Simulation summary

## Rb2K2ZnBi2 in R-3m
r²SCAN+rVV10 results
Rb 4p orbital occupancy per atom: 6.0
mean energy of the filled rubidium 4p states measured from the valence band edge: -12.04 eV
K 3p orbital occupancy per atom: 6.0
mean energy of the filled potassium 3p states measured from the valence band edge: -14.67 eV
Zn 3d orbital occupancy per atom: 10
mean energy of the filled zinc 3d states measured from the valence band edge: -6.88 eV